substitutional H at a lattice site 4.0 Å below the ferromagnetic Co(0001) surface, H sitting off-center within the vacancy, E_f of the vacancy included
functional: r²SCAN+rVV10 on rescaled rev-vdW-DF2 geometries
remark: the same calculation in rev-vdW-DF2 missed its lab check on pure metals
defect formation energy of substitutional H at Co site, referenced to gaseous ½ H2 and ferromagnetic elemental Co: 1.96 eV

Al/Rh-terminated RhAl(110) with one Al atom 2.2 Å below the surface replaced by Ir
functional: rev-vdW-DF2
remark: this method missed its lab check on pure metals
substitutional formation energy E_form (Ir supplied by solid iridium, Al removed to solid aluminum): 3.45 eV
segregation energy relative to the equivalent site 4.3 Å below the surface (negative if this site is favored): -0.21 eV

Rh in place of one Mo atom 4.0 Å below the stepped Mo(321) surface
functional: BEEF-vdW on rescaled rev-vdW-DF2 geometries
remark: the same calculation in rev-vdW-DF2 missed its lab check on pure metals
substitutional formation energy E_form (Rh supplied by solid rhodium, Mo removed to solid molybdenum): 0.47 eV

Pd in place of one Si atom 1.5 Å below the Si-terminated CoSi2(111) surface, Pd relaxes off the site
functional: RPBE on rescaled rev-vdW-DF2 geometries
remark: the same calculation in rev-vdW-DF2 missed its lab check on pure metals; the thin clean slab is slightly more stable with its upper planes slid
substitutional formation energy E_form (Pd supplied by solid palladium, Si removed to solid silicon): 0.29 eV
segregation energy relative to the equivalent site 6.1 Å below the surface (negative if this site is favored): -0.48 eV

Ir in place of one Al atom 4.0 Å below the Al-terminated Al3Ta(110) surface
functional: r²SCAN+rVV10 on rescaled rev-vdW-DF2 geometries
remark: the same calculation in rev-vdW-DF2 missed its lab check on pure metals
substitutional formation energy E_form (Ir supplied by solid iridium, Al removed to solid aluminum): 0.65 eV

Cu in place of one Ru atom 0.3 Å below the Ru(10-11) surface
functional: rev-vdW-DF2
remark: this method missed its lab check on pure metals
substitutional formation energy E_form (Cu supplied by solid copper, Ru removed to solid ruthenium): -0.02 eV
segregation energy relative to the equivalent site 4.4 Å below the surface (negative if this site is favored): -0.90 eV

Zr in place of one Ni atom 2.0 Å below the ferromagnetic Ni(111) surface
functional: r²SCAN+rVV10 on rescaled rev-vdW-DF2 geometries
remark: the same calculation in rev-vdW-DF2 missed its lab check on pure metals
substitution energy ΔE_sub (Zr source: solid Zr, Ni sink: bulk ferromagnetic Ni): -0.66 eV
segregation energy relative to the equivalent site 4.0 Å below the surface (negative if this site is favored): -0.26 eV

substitutional In on the Ti site in amorphous TiB2, avg. over sites
functional: r2SCAN
remark: not checked against measurements; a learned potential made the glass
substitution energy relative to bulk In and bulk Ti: 3.91 eV

substitutional Ir at the Zr site 1.1 Å below the Si-terminated ZrSi2(021) surface, axes c < a < b
functional: rev-vdW-DF2
remark: this method missed its lab check on pure metals
substitutional formation energy E_form (Ir supplied by solid iridium, Zr removed to solid zirconium): 1.23 eV
segregation energy relative to the equivalent site 4.6 Å below the surface (negative if this site is favored): -1.61 eV

Ga_Si in TiSi(210) (top surface layer, Si/Ti-terminated), lattice constants b < c < a
functional: rev-vdW-DF2
remark: this method missed its lab check on pure metals
E_form(Ga_Si) with respect to GaH3(g) − 3/2 H2(g) and solid Si: -0.96 eV
segregation energy relative to the equivalent site 5.0 Å below the surface (negative if this site is favored): -0.06 eV

one scandium atom replacing titanium at a lattice site 4.2 Å below the terminating aluminum layer of the gamma-phase TiAl (110) surface, (hkl) based on the 4-atom cell
functional: rev-vdW-DF2
remark: this method missed its lab check on pure metals
substitutional formation energy E_form (Sc supplied by solid scandium, Ti removed to solid titanium): 0.22 eV

Si/Ti-terminated Ti5Si3(0001) with one Ti atom 5.1 Å below the surface replaced by Mg
functional: rev-vdW-DF2
remark: this method missed its lab check on pure metals
substitutional formation energy E_form (Mg supplied by solid magnesium, Ti removed to solid titanium): 1.35 eV